Formula; Case; Functional; Remark; Binding energy for Fermi level at the host's own trapped hole's level (isolated defects minus complex) [eV]; Binding energy for Fermi energy at mid-gap (isolated defects minus complex) [eV]
quartz-type GeO2; Si_Ge–Va_O center; hybrid DFT (HSE06); Si_Ge–v_O(+2) may not be converged; -0.10; -0.57